Calculated properties

TiNbGe4 (Amm2), (010) surface, 5.6 Å film by DFT-PBE => density of states within about 0.2 eV of the Fermi energy 0.803 states/eV per atom
GdN(001) surface (No. 225), 4.9 Å film by DFT-PBEsol => density of states within about 0.2 eV of the Fermi energy 0.020 states/eV per atom, spin polarisation of the electronic states near the Fermi level 91.35 %, largest local spin magnetic moment μ_spin 6.797 μB
Ru(0001) surface, 6.4 Å film by DFT-PBE => density of states within about 0.2 eV of the Fermi energy 0.845 states/eV per atom
MnP-type NiSi(010) surface (No. 62), 5.1 Å film by DFT-PBE => density of states within about 0.2 eV of the Fermi energy 0.419 states/eV per atom
CdIn₂, (001)-cut slab, about 8 Å thick ({111} on the underlying cubic axes), with Sn for the outermost In by DFT-r2SCAN (remark: doubtful: the k-mesh, or the interpolation on it, may be too coarse) => density of states within about 0.2 eV of the Fermi energy 0.757 states/eV per atom
Ag3In, (10-10) film, about 8 Å thick by DFT (LDA) (remark: doubtful) => density of states within about 0.2 eV of the Fermi energy 0.332 states/eV per atom
TiB (No. 62) by DFT-PBE => density of states within about 0.2 eV of the Fermi energy 0.496 states/eV per atom
NaLaAg₂Zn₂(010) surface (No. 8), 4.7 Å film by DFT-PBE => density of states within about 0.2 eV of the Fermi energy 0.632 states/eV per atom
orthorhombic PtSi (No. 62) by DFT-PBE => density of states within about 0.2 eV of the Fermi energy 0.238 states/eV per atom
B2 ScAg (Pm-3m) by r2SCAN+rVV10 => density of states within about 0.2 eV of the Fermi energy 0.731 states/eV per atom, average Fermi velocity 5.162 10⁵ m/s
D03 Fe₃Si(110) surface, 5.9 Å film by DFT-PBE => density of states within about 0.2 eV of the Fermi energy 0.951 states/eV per atom, spin polarisation of the electronic states near the Fermi level -38.56 %, largest local spin magnetic moment μ_spin 2.598 μB
fluorite-type Al2Cu (Fm-3m) by DFT-PBEsol => density of states within about 0.2 eV of the Fermi energy 0.280 states/eV per atom, average Fermi velocity 11.44 10⁵ m/s
Zr2Ag (I4/mmm), (001) surface, 6.0 Å film by DFT-PBE => density of states within about 0.2 eV of the Fermi energy 1.701 states/eV per atom
SrAg₂Si₂(100) surface (No. 139), 8.8 Å film by DFT-PBE (remark: doubtful) => density of states within about 0.2 eV of the Fermi energy 0.416 states/eV per atom
L10 NiFe(110) surface (No. 123), 8.7 Å film by DFT-PBEsol => density of states within about 0.2 eV of the Fermi energy 0.871 states/eV per atom, spin polarisation of the electronic states near the Fermi level -60.33 %, largest local spin magnetic moment μ_spin 2.910 μB
S phase (MgCuAl₂), (001) face, 7.1 Å film by DFT (LDA) => density of states within about 0.2 eV of the Fermi energy 0.498 states/eV per atom